Compound & Symmetry & System & Functional & Remark & Result \\
\hline
PbMgSeTe & P3m1, no. 156 & - & PET-OMat-S (machine-learned potential) & - & lowest optical-branch frequency at the BZ center (negative for an imaginary mode) 30.10 cm-1 \\
Li$_2$BeSiO$_4$ & Pc, no. 7 & uniaxially strained by +0.75% along [010] & PBEsol & - & longest center-to-vertex distance in the O coordination polyhedron 1.662 angstrom; avg. transverse strain ε$_T$ -0.190 % \\
Ga2PAs & P-4m2 & - & PBE+D4 & - & average volume per atom 21.3 Å3/atom \\
ordered PbTe$_{0.25}$Se$_{0.75}$ & Pm$\bar{3}$m, no. 221 & -3.6% axial strain along [111] at fixed cross-section & PBE & without LO-TO splitting & ω$_{max}$(Γ) 109 cm-1 \\